Computed values

* tetragonal ZrAu2Ga (space group No. 139): PET-OMAD-S (machine-learned potential) bulk modulus 132 GPa
* rhombohedral SiSn (space group No. 166): PET-OMat-S (machine-learned potential) volume 27.9 Å³/atom